DFT results

formula, symmetry, functional, density [g/cm³], cohesive energy [eV/atom], states at Fermi level [per eV per atom]
AgS, No. 225, r²SCAN, 6.42, 2.92, 0.53